compound	space group	method	formation energy per atom [eV atom⁻¹]
Mg2Pd4In3	P-3m1	r2SCAN meta-GGA	-0.59